Calculated properties

With optB88-vdW, we obtain for Ta2Mo2SeTe7 (Pm) (+1.5% biaxial strain in the (001) plane) a density of states within about 0.4 eV of the Fermi energy of 0.472 states/eV per atom.